DFT results

DFT (PBE) run on TiPbBa2O6 (space group P4mm, no. 99) finished: lattice parameter a = 5.858 Å, unit cell dimension c = 4.345 Å, crystallographic density Dx = 6.968 g/cm3, nearest-neighbor distance averaged over all atoms = 2.161 Å
DFT (PBE) run on WC-type WN finished: lattice parameter a = 2.867 Å, unit cell dimension c = 2.914 Å, crystallographic density Dx = 15.83 g/cm3, nearest-neighbor distance averaged over all atoms = 2.205 Å [experiment: a = 2.893, c = 2.826 Å (delta, hexagonal), density = 15940 kg/m³, or 15.94 g/cm³ (hexagonal)]
PBE+D3(BJ) run on ordered Sn0.5Ge0.5Se2 (space group P2/m, no. 10), +2% axial strain in the [001] direction finished: lattice parameter a = 5.856 Å, unit-cell edge length b = 3.708 Å, unit cell dimension c = 6.595 Å, crystallographic density Dx = 5.883 g/cm3, nearest-neighbor distance averaged over all atoms = 2.629 Å, shortest Ge–X distance (X in the first shell) = 2.602 Å
DFT (PBE) run on ordered Sn0.5Ge0.25Si0.25 (space group Cm, no. 8), +1.6% axial strain in the [100] direction finished: lattice parameter a = 22.77 Å, unit-cell edge length b = 4.307 Å, unit cell dimension c = 7.093 Å, crystallographic density Dx = 4.843 g/cm3, nearest-neighbor distance averaged over all atoms = 2.562 Å, shortest Si–X distance (X in the first shell) = 2.377 Å